DFT results

[r²SCAN+rVV10] clean Rh(111) surface after uptake of 8.0 O atoms/nm², 0.75 nm² surface cell (remark: from a provisional projection; r2SCAN+rVV10's magnetism here may be an artefact): initial-state average ICOHP of the back bonds to Rh left unbroken, for surface Rh that gains 1 added O neighbours = -1.27 eV, post-modification mean ICOHP of surviving Rh-Rh back bonds at surface Rh bonded to 1 added O = -1.14 eV
[RPBE//rev-vdW-DF2] reaction Mo((CH3)3CN)2(NH3)* → Mo((CH3)3CNH)((CH3)3CN)(NH2)* on Mo/N-terminated β-Mo2N(001) (remark: this method puts whole depositions too far uphill; the program warned about an electronic state): ΔE_rxn (species adsorbed separately) = -0.18 eV
[LAK on r²SCAN geometries] a-InGaO (In:Ga = 1:1), O atom (bonded to 2 In and 1 Ga at 1.83 to 2.11 Å), pristine structure from quench run 8 (remark: such values missed their lab check; a learned potential made the glass): nuclear quadrupole coupling constant C_Q of ¹⁷O = 5.02 MHz
[DFT (r2SCAN)] H interstitial in an amorphous In-Si mixed oxide (In:Si = 14:1 by moles of metal), mean across O sites with 4 In in the first coordination shell (remark: a learned potential made the glass; not checked against measurements): energy relative to the mean O site, charge state +1 = 0.07 eV
[DFT (r2SCAN)] AlNi (Pm-3m), rearranged configuration of C initially on the Al site (remark: a host atom left its site as it relaxed): relaxation volume in a 216-site supercell = 1.8 Å^3, minimum interatomic distance between the defect atom and Ni = 1.76 Å, distance between the C defect atom and the centre of its original site = 1.14 Å
[r²SCAN+rVV10//rev-vdW-DF2] CH3NH(ads) → CH3N(ads) + H(ads) on Al-terminated D023-ZrAl3(110) (remark: the same calculation in rev-vdW-DF2 missed its lab check): transition-state energy relative to the adsorbed reactant = 1.49 eV
[rev-vdW-DF2] Si3H8* scission to SiH3SiH2SiH2* + H* over Ni-terminated δ-phase Ni2Si (100) (lattice axes b < a < c) carrying 2.9 preadsorbed PF3 per nm², surface cell area 1.05 nm² (remark: this method missed its lab check on clean surfaces' barriers; the layer rearranges into a higher form than its reference, and a lower one may exist; an adsorbate has partly split; it may split as it lands): transition-state energy relative to the adsorbed reactant = 0.05 eV
[DD-RSH-CAM] ZrHfO4 (Cmmm), Cu substitutional on Hf (Cu_{Hf}) (remark: this charge state isn't settled): distance between Cu and its nearest neighbor O in the +1 charge state = 1.93 Å, off-center distance of the Cu dopant, charge state +1 = 0.15 Å, distance between Cu and its nearest neighbor O in the 0 charge state = 1.95 Å, off-center distance of the Cu dopant, charge state 0 = 0.09 Å, distance between Cu and its nearest neighbor O in the -2 charge state = 2.09 Å, off-center distance of the Cu dopant, charge state -2 = 0.00 Å